{"compound": "Pd2ZrAl", "space_group": "R-3m, No. 166", "system": "species: O2", "method": "r2SCAN", "energy released on O2 uptake [eV per molecule]": 10.68, "O2 uptake by weight in the first reaction step [%]": 6.4}